{"formula": "gaseous ZrCl3(NCO)⁺", "case": "doublet, cation of: trichloro(isocyanato)zirconium", "xc": "ωB97X-D3(BJ)", "zero-point energy E_ZP [eV]": 0.421, "min. harmonic vib. freq. [cm-1]": 22, "maximum harmonic wavenumber ν̃_max [cm-1]": 1974}